Computed values

* ordered Mg$_{0.75}$Cd$_{0.25}$Te in P$\bar{4}$3m, point defect P$_{\mathrm{Mg}}$, chemically ordered alloy: r²SCAN+rVV10 distance from the P atom to its nearest neighbour, Te (charge 0) 2.72 Å, displacement of the P atom from the lattice site (charge 0) 0.60 Å, distance from the P atom to its nearest neighbour, Te (charge -1) 2.66 Å, displacement of the P atom from the lattice site (charge -1) 1.11 Å, distance from the P atom to its nearest neighbour, Te (charge -2) 2.51 Å, displacement of the P atom from the lattice site (charge -2) 2.31 Å